First-principles data

At the r2SCAN+rVV10 level, an isolated V atom on 2×1-reconstructed Si(100) with each dimer atom capped by one Cl (remark: a lower site may have been missed; the adatom is metastable, as it's lower once it enters or rearranges the surface; may depend on the cell and k-mesh) shows an adatom–Cl bond length (shortest) at the most stable site of 2.51 Å, a height above the topmost atom of the clean surface at the most stable adsorption site of -0.12 Å, a Bader charge q in the most favorable site of 1.06 e and an absolute Hirshfeld spin moment of the adatom at its most stable site of 3.15 μB.